* am-HfO2 with a surface F concentration of 6.7 at./nm², Cl atom (bonded to Al) of intact adsorbed AlCl3, at a coverage of 0.84/nm²: PBEsol ΔSCF on r2SCAN+rVV10 geometries (remark: its lab check passed, but had no case like this; one small patch, and a learned potential made the glass; the surface is metastable, as it has a lower form) EB(Cl 2p3/2) (adsorbate-free surface E_vac = 0, calibrated to one experimental line) 205.56 eV
* 4H-SiC (P63mc) with Mg on 1.56% of the C sites (7.6×10²⁰ cm⁻³), periodic array of neutral dopants, site beside 4 Si (hexagonal), at the undoped r2SCAN lattice, site symmetry m, no spin-orbit coupling: HSE06 on r2SCAN geometries (remark: not checked against measurements; another form is close in energy, and other methods may prefer it) total spin moment per impurity 2 Bohr magnetons, local spin moment m_Mg 0.09 Bohr magnetons, magnetic moment on the atoms neighboring Mg 0.53 Bohr magnetons
* a-In–Ga–Zn–O with cation ratio In:Ga:Zn = 2:1:3, O atom (bonded to 1 In and 3 Zn; to 1 In and 2 Zn without the defect; 2.76 Å from the defect) at an O vacancy holding one H (charge +1; as H on metal; the missing O was bonded to 1 In, 1 Ga and 2 Zn; nearest metals Zn at 1.8 Å, Zn at 1.9 Å, In at 2.2 Å, Ga at 2.3 Å and Zn at 3.4 Å): HSE06 on r2SCAN geometries (remark: such values missed their lab check; a learned potential made the glass) NQCC C_Q for ¹⁷O 4.12 MHz
* α-cristobalite SiO2(101) surface with 4.9 single silanol groups per nm², O atom (in C10H10O3Sc; bonded to C and O; accepting an H bond from O; one of 2 alike) of the adsorbed product of the step O-Sc(C5H5)2* + O3 → O-Sc(C5H5)(C5H5O3)* (earlier: ScCp3 binds at O-H and loses Cp as CpH), at a coverage of 0.61/nm²: r2SCAN ΔSCF on r2SCAN+rVV10 geometries (remark: its lab check passed, but had no case like this; the product may have lower forms) O 1s XPS shift due to initial-state effects, measured from the substrate's own peak 1.64 eV
* amorphous InGaZnO4 with 6.9 OH per nm², band of the antisymmetric C-H stretch of CH3 bonded to Si (the lower in wavenumber of 2 such; one mode per cell) at the reacting site after the step O-H* + O-SiMe2(NMe2)* → (O)2SiMe2* + HNMe2 (earlier: SiMe2(NMe2)2 binds at O-H and loses NMe2 as HNMe2), 1.2 nm² cell: rev-vdW-DF2 (remark: such values missed their lab check in r2SCAN+rVV10; one small patch, and a learned potential made the glass; the product may have lower forms) wave number (harmonic) 2977 cm^-1
* Si(110) with H termination away from the reaction site, reaction SnCl4(g) → SnCl3* + Cl* (dissociative adsorption) at two top atoms that face each other across a trough (bare Si and bare Si), slab model with a 1.25 nm² lateral cell: HSE06-D3(BJ)//r2SCAN+rVV10 (remark: not checked against measurements) product energy referenced to the separated reactants -3.38 eV
* monoclinic ZrO2 (space group P21/c), N on O's site next to Sc on Zr's site, charge +1, spin 1/2, on the O site with 3 Zr at a mean 2.09 Å, about C1 symmetry, nucleus: Zr with 7 O at 2.04 to 2.29 Å, 3.11 Å from the atom with the most spin: PBEsol on HSE06 geometries (remark: the isotropic part is numerically unsure by about 3 MHz; the isotropic part lacks core polarization) ⁹¹Zr isotropic hyperfine coupling constant -20.5 MHz
* Rh(Me-amd)(CO)2 adsorbed on Rh(111) precovered with 15.9 Zn per nm², 1.57 nm² cell, Me-amd: N,N'-dimethylacetamidinate: rev-vdW-DF2 net Bader charge of the adsorbate -0.41 e, adsorption-induced work function shift Δφ -0.59 eV, highest harmonic wavenumber of the adsorbate 3030 cm^-1
* zircon (ZrSiO4), F–Y defect pair (FO–YZr), charge +1, spin 1/2, about C1 symmetry, nucleus: Si with 4 O at 1.62 to 1.66 Å, 3.03 Å from the atom with the most spin: r2SCAN on HSE06 geometries (remark: the isotropic part lacks core polarization) ²⁹Si isotropic hyperfine coupling constant 13.0 MHz, ²⁹Si dipolar hyperfine coupling T (A∥ = a_iso + 2T) -0.45 MHz
* fluorinated alpha-Al2O3(0001), 10.2 F/nm², ligand transfer F* + Al(CH3)3 → CH3* + AlF(CH3)2, which hands CH3 to a top Al atom (originally bonded to 2 O and 2 F; already with 2 CH3 in place of as many F), periodic surface cell, 1.37 nm² in area: rev-vdW-DF2//r2SCAN+rVV10 (remark: r2SCAN+rVV10 missed its lab check on barriers; a lower path may exist; the barrier may be largely the molecule's release from another site; the starting surface has a lower form) activation energy Ea, referenced to the adsorbed state 1.86 eV, ΔETS (relative to the separated reactants) 0.97 eV, reverse activation energy from the adsorbed products 0.19 eV
* the reaction Ir(EtCp)(chd)* → Ir(chd)* + (EtCp)* on Ir(111) precovered with 3.7 NH per nm², 1.61 nm² cell, chd: 1,3-cyclohexadiene: harmonic transition-state theory on optB88-vdW//rev-vdW-DF2 (remark: the same calculation in rev-vdW-DF2 missed its lab check on clean surfaces' barriers; the layer has a lower arrangement that the search missed; the search may have missed a lower arrangement of the layer; DFT didn't follow the whole path; the saddle is mainly another motion than the bond's breaking; may be too fast, as any rise to the separated fragments isn't counted) log10 of the forward rate coefficient in s⁻¹ at 200 °C 0.3, log10 of the forward rate coefficient in s⁻¹ at 300 °C 2.3, log10 of the forward rate coefficient in s⁻¹ at 400 °C 3.7
* wurtzite zinc oxide (space group P6_3mc), Ag–N defect pair (AgZn–NO), charge +3, spin 1/2, about Cs symmetry, nucleus: Zn with 3 O at 1.89 to 1.90 Å, 2.55 Å from the atom with the most spin: hybrid DFT (HSE06) (remark: the isotropic part lacks core polarization) a_iso(⁶⁷Zn) -2.29 MHz, axial hyperfine parameter b(⁶⁷Zn) (where A∥ = a + 2b) 0.57 MHz
* gaseous Co(CO)2(NO)(PH3), name: dicarbonyl(nitrosyl)(phosphine)cobalt: G0W0@ωB97X-D3(BJ)//ωB97X-D3(BJ) (remark: not checked against measurements; spin-contaminated) ionisation energy of occupied level 13, counted from the highest, degenerate levels grouped 14.9 eV, ionisation energy of occupied level 14, counted from the highest, degenerate levels grouped 15.8 eV, ionisation energy of occupied level 15, counted from the highest, degenerate levels grouped 15.8 eV, ionisation energy of occupied level 16, counted from the highest, degenerate levels grouped 16.1 eV, ionisation energy of occupied level 17, counted from the highest, degenerate levels grouped 16.4 eV, ionisation energy of occupied level 18, counted from the highest, degenerate levels grouped 17.0 eV
* W_i in amorphous Ta3N5, defect charge +4, EF at mid-gap, mean over cells (lowest-energy site in each): DD-PBE0 on r2SCAN geometries (remark: not checked against measurements; a learned potential made the glass; charge or spin leaves the guest in some cells; the glass settled further in some cells; an electronic state is unsure) solution energy relative to an isolated W atom -11.65 eV
* O vacancy with added H near the interface of SiO2 on Si0.5Ge0.5(001) strained to Si, 0.3 angstroms inside the Si0.5Ge0.5 from interface 1: DFT (r2SCAN) (remark: one site in one model; this method missed its lab check) Si–H interatomic distance, q = 0 1.490 Å, harmonic Si-H stretch wavenumber, charge state 0 2149 cm^-1, anharmonic Si-H stretch wavenumber, charge state 0 2075 cm^-1, harmonic Si–D stretching frequency, charge state 0 1546 cm^-1, Si-D local vibrational mode (LVM) frequency with anharmonic correction, charge state 0 1508 cm^-1
* the reaction MoOCl3* → MoCl3* + O* on Mo(110) precovered with 8.0 Cl per nm², 1.12 nm² cell: RPBE//rev-vdW-DF2 (remark: the layer rearranges into a higher form than its reference, and a lower one may exist; the reactant is unbound in this method, so this means little) activation barrier relative to the adsorbed reactant 0.73 eV